Computed values

[r²SCAN] IrSbSe (Pca2_1), 193Ir Mössbauer spectroscopy: electric quadrupole splitting at the iridium nucleus = -1.08 mm/s, electric field gradient V_zz at Ir = -6.95 ×10²¹ V/m², asymmetry parameter of the electric field gradient at Ir = 0.18
[r²SCAN] Rh4Ir2Pd (R-3m), 193Ir Mössbauer spectroscopy: electric quadrupole splitting at the iridium nucleus = 0.61 mm/s, electric field gradient V_zz at Ir = 3.93 ×10²¹ V/m², asymmetry parameter of the electric field gradient at Ir = 0.00
[r²SCAN] IrB (Cmcm), 193Ir Mössbauer spectroscopy: electric quadrupole splitting at the iridium nucleus = 6.38 mm/s, electric field gradient V_zz at Ir = 41.3 ×10²¹ V/m², asymmetry parameter of the electric field gradient at Ir = 0.06
[r²SCAN] Ti4IrSb2 (I4/mcm), 193Ir Mössbauer spectroscopy: electric quadrupole splitting at the iridium nucleus = -2.45 mm/s, electric field gradient V_zz at Ir = -15.9 ×10²¹ V/m², asymmetry parameter of the electric field gradient at Ir = 0.00
[r²SCAN] PtCu2Au2 (Cmmm), 197Au Mössbauer spectrum: electric quadrupole splitting at the gold nucleus = -0.49 mm/s, electric field gradient V_zz at Au = -4.28 ×10²¹ V/m², asymmetry parameter of the electric field gradient at Au = 0.68
[r²SCAN] WPd4Au (Pmmm), 197Au Mössbauer spectroscopy: electric quadrupole splitting at the gold nucleus = 0.31 mm/s, electric field gradient V_zz at Au = 2.91 ×10²¹ V/m², asymmetry parameter of the electric field gradient at Au = 0.15
[r²SCAN] Ti6Mn5Au (Immm), 197Au Mössbauer spectroscopy: electric quadrupole splitting at the gold nucleus = 0.17 mm/s, electric field gradient V_zz at Au = 1.59 ×10²¹ V/m², asymmetry parameter of the electric field gradient at Au = 0.18
[r²SCAN] Co2Ni5Ir (Immm), 193Ir Mössbauer spectroscopy: electric quadrupole splitting at the iridium nucleus = 1.84 mm/s, electric field gradient V_zz at Ir = 10.4 ×10²¹ V/m², asymmetry parameter of the electric field gradient at Ir = 0.99
[r²SCAN] Pd3Au3Ga2 (P-62m), 197Au Mössbauer spectrum: electric quadrupole splitting at the gold nucleus = -0.84 mm/s, electric field gradient V_zz at Au = -7.81 ×10²¹ V/m², asymmetry parameter of the electric field gradient at Au = 0.30
[r²SCAN] Mg6Ir2Au (P-3m1), 197Au Mössbauer spectrum: electric quadrupole splitting at the gold nucleus = 0.27 mm/s, electric field gradient V_zz at Au = 2.56 ×10²¹ V/m², asymmetry parameter of the electric field gradient at Au = 0.00
[r²SCAN] Tl2BaIrO6 (Pmn21), 193Ir Mössbauer spectrum: electric quadrupole splitting at the iridium nucleus = -3.04 mm/s, electric field gradient V_zz at Ir = -19.6 ×10²¹ V/m², asymmetry parameter of the electric field gradient at Ir = 0.18
[r²SCAN] SrIrGe (P-6m2), 193Ir Mössbauer spectroscopy: electric quadrupole splitting at the iridium nucleus = 2.08 mm/s, electric field gradient V_zz at Ir = 13.5 ×10²¹ V/m², asymmetry parameter of the electric field gradient at Ir = 0.00
[r²SCAN] Ca4Au (Fdd2), 197Au Mössbauer spectroscopy: electric quadrupole splitting at the gold nucleus = 0.34 mm/s, electric field gradient V_zz at Au = 3.18 ×10²¹ V/m², asymmetry parameter of the electric field gradient at Au = 0.19
[r²SCAN] Zr4NiAu (P4/mcc), 197Au Mössbauer spectroscopy: electric quadrupole splitting at the gold nucleus = -0.26 mm/s, electric field gradient V_zz at Au = -2.44 ×10²¹ V/m², asymmetry parameter of the electric field gradient at Au = 0.00
[r²SCAN+rVV10] NaAuUSe3 (Cmcm), 197Au Mössbauer spectroscopy: electric quadrupole splitting at the gold nucleus = -0.99 mm/s, electric field gradient V_zz at Au = -9.13 ×10²¹ V/m², asymmetry parameter of the electric field gradient at Au = 0.36
[r²SCAN] CaYIr4Ge4 (P4/mmm), 193Ir Mössbauer spectroscopy: electric quadrupole splitting at the iridium nucleus = 0.13 mm/s, electric field gradient V_zz at Ir = 0.84 ×10²¹ V/m², asymmetry parameter of the electric field gradient at Ir = 0.07
[r²SCAN] Ba3Au2Ge2 (Immm), 197Au Mössbauer spectroscopy: electric quadrupole splitting at the gold nucleus = 3.45 mm/s, electric field gradient V_zz at Au = 31.4 ×10²¹ V/m², asymmetry parameter of the electric field gradient at Au = 0.46
[r²SCAN] Ca3IrIn (Fmmm), 193Ir Mössbauer spectroscopy: electric quadrupole splitting at the iridium nucleus = -4.31 mm/s, electric field gradient V_zz at Ir = -26.2 ×10²¹ V/m², asymmetry parameter of the electric field gradient at Ir = 0.64
[r²SCAN] TbIr3B2 (P6/mmm), 193Ir Mössbauer spectrum: electric quadrupole splitting at the iridium nucleus = 2.55 mm/s, electric field gradient V_zz at Ir = 16.0 ×10²¹ V/m², asymmetry parameter of the electric field gradient at Ir = 0.46
[r²SCAN] La2Pd3AuGa4 (P-4m2), 197Au Mössbauer spectroscopy: electric quadrupole splitting at the gold nucleus = 0.55 mm/s, electric field gradient V_zz at Au = 5.16 ×10²¹ V/m², asymmetry parameter of the electric field gradient at Au = 0.00
[r²SCAN+rVV10] KAuThSe3 (Cmcm), 197Au Mössbauer spectroscopy: electric quadrupole splitting at the gold nucleus = -1.03 mm/s, electric field gradient V_zz at Au = -9.44 ×10²¹ V/m², asymmetry parameter of the electric field gradient at Au = 0.41
[r²SCAN] TiNbNiAu (P4mm), 197Au Mössbauer spectroscopy: electric quadrupole splitting at the gold nucleus = -1.90 mm/s, electric field gradient V_zz at Au = -17.9 ×10²¹ V/m², asymmetry parameter of the electric field gradient at Au = 0.00
[r²SCAN] NiIr2Pd (R-3m), 193Ir Mössbauer spectroscopy: electric quadrupole splitting at the iridium nucleus = 0.84 mm/s, electric field gradient V_zz at Ir = 5.42 ×10²¹ V/m², asymmetry parameter of the electric field gradient at Ir = 0.00
[r²SCAN] Ir2Zn5Ga (Immm), 193Ir Mössbauer spectrum: electric quadrupole splitting at the iridium nucleus = -1.89 mm/s, electric field gradient V_zz at Ir = -11.9 ×10²¹ V/m², asymmetry parameter of the electric field gradient at Ir = 0.40